## AgAlHgMgO4 [P2/m, No. 10]
r2SCAN+rVV10 results
net moment: 0.00 μB/atom

## calcite-type AlBO3, temperature: 300
Boltzmann equation in r2SCAN results
mean lattice thermal conductivity at 300 K by the Boltzmann equation in r2SCAN: 44.33 W/(m K)
lattice thermal conductivity in r2SCAN at 300 K in the worst direction: 42.6 W/(m K)
ratio of the best direction's lattice thermal conductivity to the worst's at 300 K by the Boltzmann equation in r2SCAN: 1.06
mean width of the phonons, as a share of their frequency, at 300 K by the Boltzmann equation in r2SCAN: 0.55 %
share of the lattice thermal conductivity that is tunnelling between modes at 300 K by the Boltzmann equation in r2SCAN: 1.03 %